Simulation summary

Q: What does r²SCAN give for substitutional zinc (Zn_Ge) in germanium?
A: The distance between Zn and its nearest neighbor Ge in the -1 charge state is 2.37 Å and the distance of the Zn atom from the lattice site, charge -1 is 0.03 Å.